DFT results

[DFT (PBEsol)] CdMg2CaO4 [Cmmm, #65]: shear modulus (Hill average) = 77.27 GPa, Young's modulus (Hill average) = 195.9 GPa, highest zone-centre vibration of the computed cell = 567.5 cm⁻¹, energy of mixing from CaMg3O4 and CaCd3O4 in the Cmmm structure = 86.54 meV/atom, Poisson's ratio (Hill average) = 0.268, longitudinal speed of sound in a polycrystal = 7.178 km/s
[r2SCAN meta-GGA] Ba2HfZrSi2O10 [P-1] (remark: doubtful: the cell is unstable against strain in DFT): shear modulus (Hill average) = 63.76 GPa, Young's modulus (Hill average) = 151.8 GPa, Poisson's ratio (Hill average) = 0.190, longitudinal speed of sound in a polycrystal = 5.386 km/s, transverse speed of sound in a polycrystal = 3.331 km/s, elastic Debye temperature = 456.7 K
[PET-MAD-S 1.6 (machine-learned potential)] LiNaGeF6 [P312, #149]: shear modulus (Hill average) = 23.17 GPa, Young's modulus (Hill average) = 58.06 GPa, elastic constant C11 = 83.31 GPa, elastic constant C12 = 29.76 GPa, elastic constant C13 = 21.45 GPa, elastic constant C33 = 52.09 GPa
[SevenNet-l3i5 (machine-learned potential)] AgZnSO4F [C2/c]: shear modulus (Hill average) = 14.77 GPa, Young's modulus (Hill average) = 41.04 GPa, Poisson's ratio (Hill average) = 0.390, longitudinal speed of sound in a polycrystal = 4.184 km/s, transverse speed of sound in a polycrystal = 1.780 km/s, elastic Debye temperature = 255.8 K
[PET-OMat-S (machine-learned potential)] ordered Mg0.5Zn0.5S0.75Te0.25 [Cmmm, #65]: shear modulus (Hill average) = 34.50 GPa, Young's modulus (Hill average) = 88.67 GPa, Poisson's ratio (Hill average) = 0.285, longitudinal speed of sound in a polycrystal = 5.147 km/s, transverse speed of sound in a polycrystal = 2.823 km/s, elastic Debye temperature = 349.1 K
[DFT (PBEsol)] Rb4AuCl3 [Cmmm]: shear modulus (Hill average) = 7.41 GPa, Young's modulus (Hill average) = 19.07 GPa, Poisson's ratio (Hill average) = 0.286, longitudinal speed of sound in a polycrystal = 2.594 km/s, transverse speed of sound in a polycrystal = 1.419 km/s
[PET-OMAD-S (machine-learned potential)] YAgS2 [C2]: shear modulus (Hill average) = 29.74 GPa, Young's modulus (Hill average) = 78.12 GPa, Poisson's ratio (Hill average) = 0.314, longitudinal speed of sound in a polycrystal = 4.627 km/s, transverse speed of sound in a polycrystal = 2.412 km/s, elastic Debye temperature = 290.3 K
[PET-OMAD-S (machine-learned potential)] Hg3ZnSeTe3 [R3m]: shear modulus (Hill average) = 13.57 GPa, Young's modulus (Hill average) = 36.97 GPa, elastic constant C11 = 66.01 GPa, elastic constant C12 = 34.24 GPa, elastic constant C13 = 31.49 GPa, elastic constant C33 = 74.63 GPa
[MACE-MPA-0 (machine-learned potential)] ordered AlP0.25As0.25Sb0.5 [I-42m, #121]: shear modulus (Hill average) = 30.91 GPa, Young's modulus (Hill average) = 80.03 GPa, elastic constant C11 = 91.03 GPa, elastic constant C12 = 49.90 GPa, elastic constant C13 = 52.18 GPa, elastic constant C33 = 94.23 GPa
[PET-OMat-S (machine-learned potential)] Ru4FeMnZr2 [I4/mmm, #139]: shear modulus (Hill average) = 85.02 GPa, Young's modulus (Hill average) = 222.2 GPa, elastic constant C11 = 299.5 GPa, elastic constant C12 = 143.5 GPa, elastic constant C13 = 140.1 GPa, elastic constant C33 = 279.6 GPa
[DFT (PBEsol)] HgZnCd4Se6 [P1, #1]: shear modulus (Hill average) = 16.83 GPa, Young's modulus (Hill average) = 45.71 GPa, highest zone-centre vibration of the computed cell = 201.0 cm⁻¹, energy of mixing from Cd2HgSe3 and Cd2ZnSe3 in the Cc structure = 3.122 meV/atom, Poisson's ratio (Hill average) = 0.358, longitudinal speed of sound in a polycrystal = 3.544 km/s
[PET-OMat-S (machine-learned potential)] LuScSe2 [P4/mmm]: shear modulus (Hill average) = 22.12 GPa, Young's modulus (Hill average) = 60.53 GPa, elastic constant C11 = 109.8 GPa, elastic constant C12 = 96.81 GPa, elastic constant C13 = 22.76 GPa, elastic constant C33 = 183.3 GPa
[rVV10] BiSb3S6 [Pm]: shear modulus (Hill average) = 16.87 GPa, Young's modulus (Hill average) = 42.48 GPa, Poisson's ratio (Hill average) = 0.259
[DFT (PBEsol)] PtTl2Cl6 [Fm-3m, #225]: shear modulus (Hill average) = 9.44 GPa, Young's modulus (Hill average) = 24.47 GPa, elastic constant C11 = 29.65 GPa, elastic constant C12 = 15.28 GPa, elastic constant C44 = 11.33 GPa
[PET-OMat-S (machine-learned potential)] Nb3Mn [Cmmm]: shear modulus (Hill average) = 41.71 GPa, Young's modulus (Hill average) = 115.6 GPa, Poisson's ratio (Hill average) = 0.385, longitudinal speed of sound in a polycrystal = 5.170 km/s, transverse speed of sound in a polycrystal = 2.233 km/s, elastic Debye temperature = 294.7 K
[PET-OMat-S (machine-learned potential)] Au4BaSb [F-43m, #216]: shear modulus (Hill average) = 10.75 GPa, Young's modulus (Hill average) = 30.75 GPa, elastic constant C11 = 87.77 GPa, elastic constant C12 = 66.23 GPa, elastic constant C44 = 10.74 GPa, Poisson's ratio (Hill average) = 0.430
[PET-MAD-S 1.6 (machine-learned potential)] In3AuBa [I4mm, #107]: shear modulus (Hill average) = 22.54 GPa, Young's modulus (Hill average) = 59.13 GPa, elastic constant C11 = 81.27 GPa, elastic constant C12 = 23.52 GPa, elastic constant C13 = 48.12 GPa, elastic constant C33 = 73.87 GPa
[PET-OMat-S (machine-learned potential)] VNb5CN5 [P3m1, #156]: shear modulus (Hill average) = 194.5 GPa, Young's modulus (Hill average) = 480.7 GPa, elastic constant C11 = 546.6 GPa, elastic constant C12 = 166.1 GPa, elastic constant C13 = 151.7 GPa, elastic constant C33 = 714.4 GPa
[HSE06 hybrid DFT] SrMgSb [I4/mmm]: shear modulus (Hill average) = 28.13 GPa, Young's modulus (Hill average) = 68.51 GPa, elastic constant C11 = 74.18 GPa, elastic constant C12 = 38.50 GPa, elastic constant C13 = 14.24 GPa, elastic constant C33 = 82.80 GPa
[MACE-MPA-0 (machine-learned potential)] InCd2Pt [P4/mmm, #123]: shear modulus (Hill average) = 12.08 GPa, Young's modulus (Hill average) = 34.65 GPa, elastic constant C11 = 108.5 GPa, elastic constant C12 = 82.19 GPa, elastic constant C13 = 73.30 GPa, elastic constant C33 = 109.1 GPa
[PET-OMAD-S+D3(BJ) (machine-learned potential)] HfSnSi2O8 [P2/m, #10]: shear modulus (Hill average) = 135.2 GPa, Young's modulus (Hill average) = 344.3 GPa, Poisson's ratio (Hill average) = 0.273, longitudinal speed of sound in a polycrystal = 8.021 km/s, transverse speed of sound in a polycrystal = 4.480 km/s, elastic Debye temperature = 691.8 K
[SevenNet-0+D3(BJ) (machine-learned potential)] Sc3LuS4F4 [I4mm, #107]: shear modulus (Hill average) = 44.73 GPa, Young's modulus (Hill average) = 120.0 GPa, highest zone-centre vibration of the computed cell = 419.4 cm⁻¹, energy of mixing from ScSF and LuSF in the P4/nmm structure = -1.953 meV/atom, Poisson's ratio (Hill average) = 0.341, longitudinal speed of sound in a polycrystal = 6.050 km/s
[SevenNet-0 (machine-learned potential)] NbNaK2Se4 [I-42m, #121]: shear modulus (Hill average) = 2.78 GPa, Young's modulus (Hill average) = 7.78 GPa, elastic constant C11 = 25.75 GPa, elastic constant C12 = 5.06 GPa, elastic constant C13 = 5.81 GPa, elastic constant C33 = 29.17 GPa
[PET-OMAD-S (machine-learned potential)] AlGa4TlSb6 [P3m1, #156]: shear modulus (Hill average) = 22.96 GPa, Young's modulus (Hill average) = 59.02 GPa, elastic constant C11 = 79.72 GPa, elastic constant C12 = 30.33 GPa, elastic constant C13 = 25.60 GPa, elastic constant C33 = 90.16 GPa